Calculations on substitutional C on the Si site near the interface of SiO2 on the polar faces of 4H-SiC, model 3 (5.1 Å into the amorphous SiO2 from interface 1, the Si face, (0001), of 4H-SiC against SiO2, at a site bonded to 4 O, Fermi level at the VBM of 4H-SiC, against graphite and Si) with r²SCAN (remark: one site in one model; not checked against measurements) yield a formation energy (charge 0) of 7.64 eV and a formation energy (charge -1) of 10.55 eV.
Calculations on the gas-phase ligand exchange AlH(CH3)2 + SiH(CH3)3 → AlH2(CH3) + Si(CH3)4 with transition-state theory with Eckart tunneling on ωB97M-V//ωB97X-D3(BJ) (remark: not checked against measurements) yield a log10 of the rate constant in cm³ molecule⁻¹ s⁻¹ (100 °C, high-pressure limit) of -28.4, a log10 of the rate constant in cm³ molecule⁻¹ s⁻¹ (200 °C, high-pressure limit) of -25.6, a log10 of the rate constant in cm³ molecule⁻¹ s⁻¹ (300 °C, high-pressure limit) of -23.7 and a log10 of the rate constant in cm³ molecule⁻¹ s⁻¹ (400 °C, high-pressure limit) of -22.4.
With LAK on r2SCAN geometries, we obtain for an O atom (bonded to 2 In and 2 Zn; 2.90 Å from the defect) at an O vacancy with one H 2.0 Å away (charge -1; as H on metal; the missing O was bonded to 3 In and 1 Zn; the metals nearest to the vacant site are Zn at 1.5 Å, In at 2.0 Å, In at 2.3 Å, In at 2.8 Å and In at 3.0 Å) in amorphous indium zinc oxide with an atomic In:Zn ratio of 1:1 (remark: such values missed their lab check; a learned potential made the glass; it may ionize in a larger cell; metals trap two of the electrons, and in HSE06 such forms are almost never as stable as charge +1; the sign means little, as η is near 1) a quadrupole coupling C_Q of ¹⁷O of -3.04 MHz.
With r2SCAN + a Boltzmann size-effect model, we obtain for CaNiIn4 in Cmcm, #63 ((111) top surface, current along [10-1], single crystal with fully diffuse surfaces) (remark: not checked against measurements; its bulk resistivity comes from a calculation that missed its lab check) a thin-film resistivity at 295 K (5 nm thick) of 30.8 μΩ cm, a thin-film resistivity at 295 K (10 nm thick) of 22.4 μΩ cm and a thin-film resistivity at 295 K (20 nm thick) of 17.9 μΩ cm.
Calculations on the reaction SiHCl3* → SiCl3* + H* on Si-terminated PtSi(011) (axes b < a < c) precovered with 3.8 PF3 per nm² (1.58 nm² cell) with harmonic transition-state theory on optB88-vdW//rev-vdW-DF2 (remark: the same calculation in rev-vdW-DF2 missed its lab check on clean surfaces' barriers; the layer has a lower arrangement that the search missed; may be too fast, as any rise to the separated fragments isn't counted) yield a log10 of the forward rate constant in s⁻¹ (200 °C) of 7.4, a log10 of the forward rate constant in s⁻¹ (300 °C) of 8.2, a log10 of the forward rate constant in s⁻¹ (400 °C) of 8.8 and a log10 of the reaction probability per collision from the gas (300 °C, if the layer doesn't block it) of -2.4.
With HSE06, we obtain for an interstitial N atom (N_i) in bixbyite Sc2O3 (remark: a lower state may be missing; this method missed its lab check on levels) an emission width at 300 K (hole capture at charge -1) of 0.86 eV.
With HISS, we obtain for O vacancy close to the GaN(0001)/Al2SiO5 interface (2.6 Å into the amorphous Al2SiO5 from interface 1, the Ga face, (0001), of GaN against Al2SiO5, at a site bonded to 2 Si) (remark: one site in one model; a metastable level in HSE06; includes a wider rearrangement of the stack; not converged with the cell's size; a lower structure may be missing; the same calculation in HSE06 missed its lab check) a transition level above valence band of GaN (+2/+1) of 2.90 eV.
With HSE06, we obtain for an O-vacancy defect near the SiO2/Si0.25Ge0.75(001) interface, Si0.25Ge0.75 strain-free (1.5 Å into the amorphous SiO2 from interface 1, at a site bonded to 2 Si, Fermi level at the VBM of Si0.25Ge0.75, against O2 molecules) (remark: one site in one model; not converged with the cell's size; not checked against measurements) a formation energy (charge +2) of 6.94 eV.